First-principles data

The band of the Si-H stretch of SiH bonded to two Cl and Ge (one mode per cell) at the reacting site after the step SiH2Cl2(g) → SiHCl2* + H* (at the two atoms of one dimer (bare Si and bare Ge)) on bare Si(001)-2×1 (2.4 nm² cell) was studied in rev-vdW-DF2 (remark: the product may have lower forms), where its harmonic wavenumber equals 2130 cm-1.